CoRh (space group Pmma) by PBEsol => crystal density 11.14 g/cm³, N(E_F) 1.34 per eV per atom
tetragonal GeO2 by r2SCAN => crystal density 6.22 g/cm³, cohesion energy 5.00 eV/atom [experiment: density 6.24 g/cm³ (tetragonal), cohesive energy 340.9 kcal/mol (rutile)]